Simulation summary

* antipolar Pbca phase of Hf0.5Zr0.5O2 with 6.25% Si substitution on the cation sublattice, in-plane lattice fixed to the polar phase's (001) plane at +3% biaxial strain, most stable orientation of this phase, one Hf15Zr15Si2O64 special quasirandom structure: r²SCAN+rVV10 (remark: not checked against measurements) energy relative to the monoclinic film 116.5 meV per formula unit
* antipolar Pbca phase of ZrO2 with 6.25% Si substitution on the cation sublattice, in-plane lattice fixed to the polar phase's (001) plane at +1% biaxial strain, most stable orientation of this phase, one Zr30Si2O64 special quasirandom structure: DFT (r2SCAN) (remark: not checked against measurements) energy relative to the monoclinic film 97.5 meV per formula unit